With r²SCAN, we obtain for a PdH contact on ZnO(0001) an interface energy per unit area of 0.62 J m⁻².
With r2SCAN+rVV10, we obtain for Rh(111)/Sc2Si2O7(111) (thortveitite structure) an interface spacing of 2.03 Å.
With r²SCAN, we obtain for a Pd contact on InGaP2(110) an interface energy per unit area of -2.31 J m⁻².
Calculations on single-layer Sb2Te3 in contact with Ti(0001) with r2SCAN+rVV10 (remark: the sheet didn't stay whole) yield an unrelaxed W_sep of 4.388 J m⁻², an interface distance d of 2.142 Å, a WF of the contact of 4.612 eV and a VL shift on addition of the two-dimensional layer of -0.128 eV.
Calculations on CuZn(110) on TiO2-ended SrTiO3(001) (cubic perovskite structure) with r2SCAN+rVV10 (remark: this method failed a lab check: a work of adhesion's change between two substrates) yield an interfacial work of separation of 0.91 J m⁻², a work of adhesion Wad (at most 2γ_metal) of 0.91 J m⁻² and a Young–Dupré contact angle of 116 degrees.
With r2SCAN+rVV10, we obtain for LaMg3(110) on hexagonal CdS(11-20) (remark: this method failed a lab check: work of separation) an interfacial work of separation of 1.61 J m⁻².
With r²SCAN, we obtain for Pt dopant on the interfacial Co site of the CoSi2(001)/Si(001) contact, sevenfold interface structure (impurity sheet density 0.84×10¹⁴ cm⁻²) (remark: the contact is strongly strained; an idealized interface; this method failed its lab check) an interfacial segregation energy relative to bulk CoSi2 of -0.39 eV.
Calculations on ZrB2(0001) on CoSi2(111) with r2SCAN+rVV10 yield an interfacial work of separation of 4.24 J m⁻², a closest atomic contact across the interface of 2.57 Å and a Φ(film) − Φ(substrate) of -0.55 eV.
With r2SCAN with HSE06 band edges, we obtain for Ni3Ir on amorphous HfO2 (remark: a learned potential made the glass; doubtful) a Schottky barrier Φp of 3.46 eV.
With HSE06 + spin-orbit coupling, we obtain for the CdSe1−xTex (x = 0.5625)–ZnxMg1−xTe (x = 0.0625) heterointerface on MgTe(001) an Ec(second layer) - Ec(first layer) of 1.313 eV, an Ev(first layer) - Ev(second layer) of 0.454 eV, a theoretical energy gap of the first layer of 1.111 eV and a theoretical energy gap of the second layer of 2.877 eV.
Calculations on amorphous B0.8Ga0.2O1.5 on GaN with r2SCAN with hybrid band edges (remark: a learned potential made the glass; this method failed a lab check: barrier for electrons) yield a conduction band offset (CBO, the insulator relative to the semiconductor) of 3.573 eV.
Calculations on CrSi2(10-10) on GeS(100) with r2SCAN+rVV10 yield a closest atomic contact across the interface of 2.30 Å.
Calculations on an YZn contact on Si(001) with r2SCAN with HSE06 band edges (remark: this method failed its lab check) yield a Schottky barrier Φn of 0.14 eV and a Schottky barrier Φp of 0.98 eV.
With r2SCAN+rVV10, we obtain for PtSTe on PtSe2 an Eb of 15.30 meV/Å^2, an interlayer separation of 3.599 Å and an interlayer dipole step of -0.265 eV.
With HSE06 + spin-orbit coupling, we obtain for Al0.4375Ga0.5625N/Al0.6875Ga0.3125N on GaN(0001) an Ec(second layer) - Ec(first layer) of 0.319 eV, a theoretical energy gap of the first layer of 4.003 eV and a theoretical energy gap of the second layer of 4.447 eV.
With r2SCAN+rVV10 with HSE06 band edges, we obtain for an Ag(111)/As2O5(101) Schottky contact (remark: this method failed a lab check: a barrier's change between two metals on one substrate) a Schottky barrier Φn of 0.38 eV and a Schottky barrier Φp of 3.41 eV.
With r2SCAN+rVV10, we obtain for P-4m2 InGaP2(112) [zincblende (110)] on P-4m2 AlInAs2(112) [zincblende (110)], fit 2 (remark: not checked against measurements) an Ev(film) - Ev(substrate) of -0.19 eV and an Ec(film) - Ec(substrate) of 0.07 eV.
With r²SCAN, we obtain for a ReO3 contact on AlGaN2(10-10) an interface energy per unit area of -1.44 J m⁻².
Calculations on Cu(111)/LaScO3(001) (orthorhombic perovskite structure) with r2SCAN+rVV10 yield an interface spacing of 1.77 Å.
With r²SCAN, we obtain for a TiCu contact on Ge(111) an interface energy per unit area of -0.31 J m⁻².
Calculations on monolayer SnS2 on VS2 with r2SCAN+rVV10 yield an unrelaxed W_sep of 0.247 J m⁻², an interface distance d of 3.33 Å, a WF of the contact of 5.681 eV and a VL shift on addition of the two-dimensional layer of -0.120 eV.
With r2SCAN+rVV10, we obtain for Pd(001) on La-ended La2SiO5(010) (X1 oxyorthosilicate structure) (remark: this method failed a lab check: a work of adhesion's change between two substrates) an interfacial work of separation of 1.15 J m⁻², a work of adhesion Wad (at most 2γ_metal) of 1.15 J m⁻² and a Young–Dupré contact angle of 117 degrees.
With r2SCAN+rVV10, we obtain for R-3m YOF(0001) on F-43m GaP(111)B an interfacial work of separation of 0.53 J m⁻², a closest atomic contact across the interface of 1.89 Å and a dipole potential step across the interface of -0.61 eV.
With r²SCAN, we obtain for the Pt3Ru/amorphous SiO2 interface (remark: a learned potential made the glass) an effective work function (EWF) of 5.025 eV, a Φm of the separated electrode of 5.286 eV and a rigid work of separation of 0.482 J m⁻².